First-principles data

## gas-phase DEA reaction SiH3O + e⁻ → SiH3⁻ + O, parent molecule: siloxy radical
B2GP-PLYP-D3(BJ)//ωB97X-D3(BJ) results
remark: not checked against measurements
Eth (thermochemical, 0 K): 3.25 eV

## gas-phase dissociative ionization e⁻ + BCl3(NMe3) → BCl2(NMe3)⁺ + Cl + 2 e⁻
PBE0-D3(BJ)//ωB97X-D3(BJ) results
remark: not checked against measurements
Eth (thermochemical, 0 K): 10.08 eV

## the gas-phase dissociative ionization e⁻ + WClBr → WBr⁺ + Cl + 2 e⁻
PBE0-D3(BJ)//ωB97X-D3(BJ) results
remark: not checked against measurements; a ground state's spin is unsure
Eth (thermochemical, 0 K): 12.33 eV

## gas-phase dissociative electron attachment e⁻ + BH2(iPr) → BH2 + iPr⁻
CCSD(T)//ωB97X-D3(BJ) results
remark: not checked against measurements
Eth (thermochemical, 0 K): 4.40 eV

## gas-phase dissociative electron attachment e⁻ + SiMe2(NEtMe) → SiMe(NEtMe) + CH3⁻
r2SCAN-D4//ωB97X-D3(BJ) results
remark: not checked against measurements
Eth (thermochemical, 0 K): 2.25 eV

## gas-phase ion-pair formation e⁻ + InMe2(OH) → InMe(OH)⁺ + CH3⁻ + e⁻
ωB97M-V//ωB97X-D3(BJ) results
remark: not checked against measurements
Eth (thermochemical, 0 K): 9.27 eV

## dissociative electron ionisation of an isolated CF3CH2I molecule into CF3⁺, neutral CH2I and 2 outgoing electrons, parent molecule: 1,1,1-trifluoro-2-iodoethane
r2SCAN-D4//ωB97X-D3(BJ) results
Eth (thermochemical, 0 K): 12.86 eV

## gas-phase dissociative electron attachment e⁻ + GeH2(iBu) → GeH(iBu) + H⁻
CCSD(T)//ωB97X-D3(BJ) results
remark: not checked against measurements
Eth (thermochemical, 0 K): 1.67 eV

## the gas-phase dissociative electron attachment e⁻ + WO2(OH)2 → WO2(OH)⁻ + OH
CCSD(T)//ωB97X-D3(BJ) results
remark: not checked against measurements
Eth (thermochemical, 0 K): 2.87 eV

## gas-phase dissociative electron attachment e⁻ + MgCpH → MgCp + H⁻
PBE0-D3(BJ)//ωB97X-D3(BJ) results
remark: not checked against measurements
Eth (thermochemical, 0 K): 2.26 eV

## the gas-phase dissociative ionization e⁻ + SiH3(CF3) → SiH3 + CF3⁺ + 2 e⁻
r2SCAN-D4//ωB97X-D3(BJ) results
remark: not checked against measurements
Eth (thermochemical, 0 K): 12.42 eV

## gas-phase dissociative ionization e⁻ + GeH2Et → GeH2 + C2H5⁺ + 2 e⁻
PBE0-D3(BJ)//ωB97X-D3(BJ) results
remark: not checked against measurements
Eth (thermochemical, 0 K): 10.21 eV